1. hexagonal GaZnIr (P6̄2m): r²SCAN ρ(300 K) 24.0 μΩ·cm
2. TiCu3 (P63/mmc): r²SCAN ρ(300 K) 44.6 μΩ·cm
3. LuNiCuZn (R3m): r²SCAN ρ(300 K) 12.3 μΩ·cm
4. Y2NiZn (Fm-3m): r²SCAN ρ(300 K) 29.6 μΩ·cm
5. tetragonal CuNb (P4/mmm): r²SCAN ρ(300 K) 14.2 μΩ·cm
6. tetragonal AuHfTi (P4/nmm): GGA-PBEsol ρ(300 K) 71.3 μΩ·cm
7. Ti2ZrNi (P4/mmm): r²SCAN ρ(300 K) 65.9 μΩ·cm
8. tetragonal Pd₃RhSc₄ (P4/mmm): GGA-PBEsol ρ(300 K) 12.6 μΩ·cm